Calculations on the aqueous cleavage of the B-N bond of B(OH)2-NHSiH3 (a cluster model of SiBN) by water (3 further explicit waters, in pure water, an alternative to the lowest path found, associative path) with PBE0-D3(BJ)/SMD//B3LYP-D4 (remark: this method missed its lab check) yield a Gibbs energy barrier at 25 °C (largest rise from the reactants or any minimum reached first) of 76.5 kJ/mol.
With ωB97M-V//ωB97X-D3(BJ), we obtain for the gas-phase dissociation Se(iPr)Cl⁺ → Se(iPr) + Cl⁺ (remark: not checked against measurements) a dissociation energy at 0 K of 7.20 eV.
Calculations on the reaction Ir(EtCp)(chd)* → Ir(cyclo[C(CHCH3)CHCHCHCH])(chd)* + H* on Ir(111) precovered with 5.0 O per nm² (1.61 nm² cell, chd: 1,3-cyclohexadiene) with r²SCAN+rVV10//rev-vdW-DF2 (remark: the same calculation in rev-vdW-DF2 missed its lab check on clean surfaces' barriers) yield an energy of the transition state less that on the clean surface, both relative to the gas of -0.05 eV.
With r²SCAN+rVV10, we obtain for the reaction O-[C4H12NSi]* + Zr(NMe2)4 → O-Zr(NMe2)3* + [C4H12NSi]NMe2 (Zr(NMe2)4 = tetrakis(dimethylamido)zirconium) at a full inhibitor layer of bis(dimethylamino)dimethylsilane (bound by SiMe2(NMe2)2 + H* → SiC4H12N* + C2H7N; 2.1 per nm²), less one molecule per cell, on a-SiO2 (4.1 OH/nm²) (1.45 nm² cell) (remark: not checked against measurements; one patch of a glass that a learned potential made; the reference layer relaxed to a lower form; the slab has a lower form) a transition-state energy (relative to the separated reactants) of 0.50 eV, an activation barrier (from the adsorbed state) of 1.28 eV, a reaction energy (from the separated reactants to the adsorbed products) of -0.95 eV and a reaction energy (from the separated reactants to the separated products) of -0.38 eV.
Calculations on the surface reaction TiH(NH)_ads → Ti(NH)_ads + H_ads on TiN(100), N/Ti termination with harmonic transition-state theory on optB88-vdW//rev-vdW-DF2 (remark: the same calculation in rev-vdW-DF2 missed its lab check on barriers) yield a log10 of the forward rate constant in s⁻¹ (200 °C) of -2.2, a log10 of the forward rate constant in s⁻¹ (300 °C) of 0.6, a log10 of the forward rate constant in s⁻¹ (400 °C) of 2.5 and a log10 of the backward rate constant in s⁻¹ (300 °C, per site at unit coverages) of 10.1.
Calculations on an In atom (bonded to 5 O at 2.07 to 2.31 Å) in amorphous mixed oxide of indium, gallium and zinc in the atomic proportions 2:2:1 (defect-free, quenched sample 5) with r²SCAN (remark: such values missed their lab check, which had only other elements; a learned potential made the glass) yield a quadrupole coupling C_Q of ¹¹⁵In of 88 MHz and a field-gradient asymmetry η of 0.54.
Calculations on an O atom (neighbours Ga at 1.86 Å (which has 5 O), Ga at 1.90 Å (4 O), In at 2.05 Å (5 O); 2.48 Å from the defect) at an O vacancy holding one H (charge +1; as H on metal; the missing O was bonded to 3 In and 1 Ga; nearest metals Ga at 1.7 Å, In at 2.3 Å, In at 2.6 Å, In at 2.7 Å and In at 3.3 Å) in amorphous mixed oxide of indium, gallium and zinc in the atomic proportions 3:1:1 with LAK on r²SCAN geometries (remark: such values missed their lab check; a learned potential made the glass) yield a quadrupole coupling C_Q of ¹⁷O of 5.03 MHz and a field-gradient asymmetry η of 0.22.
Calculations on Mn on Ga's site in InGaZnO4 (space group P2/m) (Ga and Zn ordered in rows, charge 0, spin 2, about Cs symmetry, nucleus: Zn with 4 O at 1.97 to 2.03 Å, 3.13 Å from the atom with the most spin, mean of 2 alike) with PBEsol on HSE06 geometries yield a quadrupole coupling eQVzz/h of ⁶⁷Zn of 8.88 MHz and a net spin on the atom (in its Voronoi cell) of 0.004 electrons.